Calculated properties

a single Rh adatom at an A-type step on Rh(111) with Mg in every other edge site was studied in transition-state theory on PBEsol (remark: the same calculation in r2SCAN+rVV10 missed its lab check on barriers; the adatom is metastable, as it's lower once it enters or rearranges the surface; the added element's arrangement is assumed; the prefactor is assumed, and may be tenfold off), where its rate per path of descending the step by exchange (25 °C) equals 2.9e+08 s⁻¹, its rate per path of descending the step by exchange (100 °C) equals 1.8e+09 s⁻¹, its rate per path of descending the step by exchange (250 °C) equals 1.4e+10 s⁻¹ and its rate per path of descending the step by exchange (400 °C) equals 4.3e+10 s⁻¹.